Calculated properties

At the r2SCAN level, the neutral V_Hf defect in AlHf2C MAX phase (P6_3/mmc, #194) (Hf-rich) shows an E_f (unrelaxed) of 6.08 eV.
At the r2SCAN level, Ir-193 Mossbauer data on Ir2La7Te2 (Imm2, #44) shows an Ir quadrupole splitting of 4.03 mm/s, a zz component of the Ir electric-field-gradient tensor in its principal axis system of 24.8 ×10²¹ V/m² and a (Vxx − Vyy)/Vzz at the Ir site of 0.57.
At the r²SCAN with spin–orbit coupling level, InRh2CoB (P4/mmm, #123) shows a m_orb(Co) for M ∥ c of 0.090 μ_B, a m_orb(Rh) for M ∥ c of 0.002 μ_B and a Co orbital moment for magnetization along the a axis of 0.036 μ_B.
According to HSE06, Sr4AsSe2 (Cmcm, #63) has a theoretical band-gap energy of 0.62 eV.
At the r²SCAN with spin–orbit coupling level, electron transport in 15R-zinc sulfide (R3m, #160) shows a thermopower at 300 K for a doping level of 1e+18 cm⁻³ of -288 uV/K and a thermopower at 300 K for a doping level of 1e+19 cm⁻³ of -117 uV/K.
At the r²SCAN+rVV10 and r²SCAN level, ScPSe3S (P-1, #2) shows an effective mass of the electron polaron of 1.2 m0.
At the r²SCAN+rVV10 level, Ir-193 Mossbauer data on IrTlO3 (R-3, #148) shows an Ir quadrupole splitting of -2.75 mm/s, a zz component of the Ir electric-field-gradient tensor in its principal axis system of -17.9 ×10²¹ V/m² and a (Vxx − Vyy)/Vzz at the Ir site of 0.00.
At the r²SCAN+rVV10 with HSE06 band edges level, carbon(111) [Fd-3m] on top of potassium lanthanum sulfide (0001) [R-3m] shows a valence band offset Ev(C) − Ev(KLaS2) of -1.29 eV and a conduction band offset Ec(C) − Ec(KLaS2) of 0.57 eV.